Calculated properties

r²SCAN predicts that Ti2Pd9Ge (space group P4/mmm) has an ε2 at 0.5 eV excluding the intraband (Drude) term of 17, an ε2 at 0.75 eV excluding the intraband (Drude) term of 65, an ε2 at 1 eV excluding the intraband (Drude) term of 45, an ε2 at 1.25 eV excluding the intraband (Drude) term of 45, an ε2 at 1.5 eV excluding the intraband (Drude) term of 49 and an ε2 at 2 eV excluding the intraband (Drude) term of 40.
r²SCAN gives C19H15NO3S (space group P-1, No. 2) a bandgap (r2SCAN, SOC not included) of 1.88 eV.